First-principles data

## Rb2TaCl6 (Fm-3m)
DFT-PBEsol results
N(E) within ~0.2 eV of EF: 0.984 states/eV per atom
arithmetic mean of the Voigt and Reuss shear moduli: 7.59 GPa
Hill Young's modulus EH: 19.27 GPa
elastic stiffness c11: 21.34 GPa
elastic stiffness c12: 10.30 GPa
elastic stiffness c44: 9.39 GPa

## SnGe6STe6 (Cm), neutral Te monovacancy (site 5 of 6), 42-atom simulation cell
DSH results
remark: doubtful: the step to a band edge, which was taken from another method's bands, may not hold here
theoretical HOMO-LUMO energy gap ΔEHL: 0.000 eV

## Al2GaIn3As6 (Cm), substitutional Sn on the In site (site 2 of 3), 1 in every 9 substituted
AM05 results
remark: doubtful: it includes the strain energy of another functional's geometry
substitution energy: 0.9 eV

## PdNa2H6 (Fm-3m), (111) surface plane, thickness t = 16.7 Å
HSE12s results
electron affinity: 2.3 eV

## Zr2Ge (P-62m), (10-10) surface, 19.2 Å film
hybrid DFT (HSE06) results
electron work function: 3.6 eV

## Mo2VNbB4 (Amm2), (010) surface plane, thickness t = 7.9 Å
HISS results
N(E) within ~0.2 eV of EF: 0.411 states/eV per atom

## InAg2Zr (P4mm), (110) surface plane, thickness t = 4.5 Å
MS-PBEl results
remark: doubtful: it includes the strain energy of another functional's geometry
E_surf: 1.1 J/m²

## TaSc6O12 (R-3), (11-20) surface plane, thickness t = 9.2 Å
GAM results
remark: doubtful: it includes the strain energy of another functional's geometry
E_surf: 0.8 J/m²

## GeSi2 (Pmna), neutral Si vacancy (next to 1 Ge and 3 Si), 24-atom cell, Si-rich
DFT (r2SCAN) results
E_form: 2.9 eV

## CuSbF6 (Fm-3m), neutral F monovacancy, 32-atom simulation cell
DFT-PBEsol results
N(E) within ~0.4 eV of EF: 0.267 states/eV per atom
spin polarization near the Fermi level: -48.85 %
total spin moment per cell: 1 Bohr magnetons
maximum spin magnetic moment on a single atom: 0.357 Bohr magnetons

## Ca2Pd7GaP3 (I-4m2)
TM results
N(E) within ~0.4 eV of EF: 0.410 states/eV per atom

## InPd4Sc2Y (R-3m)
MACE-MPA-0 (machine-learned potential) results
frequency of the lowest Γ-point optical mode (negative values denote imaginary frequencies): 51.74 cm⁻¹

## PtPdCaGe2 (I-4m2), neutral Ca monovacancy, 25-atom simulation cell
DFT (r2SCAN) results
N(E) within ~0.4 eV of EF: 0.479 states/eV per atom

## InCaAs (P4/nmm), (100) surface plane, thickness t = 12.5 Å
r2SCAN+SOC results
remark: doubtful
electron work function: 3.9 eV

## K5RbAs2 (P3m1), (11-20) surface plane, thickness t = 11.5 Å
HSEsol results
remark: doubtful: it includes the strain energy of another functional's geometry
E_surf: 0.3 J/m²

## Mn2Pt9Pd (P4/mmm), neutral Pd vacancy, 48-atom cell
DFT-PBEsol results
N(E) within ~0.4 eV of EF: 1.047 states/eV per atom
spin polarization near the Fermi level: 19.46 %
maximum spin magnetic moment on a single atom: 3.795 Bohr magnetons